[DFT-r2SCAN] RuAl intermetallic (Pm-3m), I interstitial defect (I_i), most stable site, I takes a site of Al and pushes that atom out, I next to 8 Ru and 5 Al, host Al displaced off the lattice sites: shortest I-Ru interatomic distance = 2.53 Å, shortest I-Al interatomic distance = 3.05 Å, off-centre distance of iodine from the closest ideal aluminum site (vacated) = 0.07 Å